When a V_O–N complex (2 N in place of 2 O next to the vacancy) near the a-SiO2/a-InGaZnO4 interface in model 2 (6.6 Å from interface 1 on the amorphous InGaZnO4 side) is calculated with DFT (r2SCAN) (remark: one site in one model; a metastable level in HSE06; the glass itself may hold the carrier; the same calculation in HSE06 missed its lab check), the Et − Ev (+1/0), a-InGaZnO4 is 0.40 eV.

We ran HISS on an O vacancy near the interface of amorphous Al2O3 on amorphous InGaZnO4 (5.1 Å into the amorphous InGaZnO4 from interface 2, at a site bonded to 2 In + 2 Zn) (remark: one site in one model; a metastable level in HSE06; the glass itself may hold the carrier; not converged with the cell's size; the same calculation in HSE06 missed its lab check) and found that its Et − Ev (+1/0), a-InGaZnO4 is 2.59 eV.

We ran DFT (r2SCAN) on missing O atom with 2 H atoms added, near the boundary of amorphous HfO2 on amorphous InGaZnO4 (6.3 Å from interface 1 on the amorphous InGaZnO4 side) (remark: one site in one model; one charge is only metastable; the glass itself may hold the carrier; the passivant doesn't stay bonded at the defect; a nearby site is lower; a lower state of another sort isn't counted; includes a wider rearrangement of the stack; the same calculation in HSE06 missed its lab check) and found that its Et − Ev (+4/+2), a-InGaZnO4 is 1.67 eV.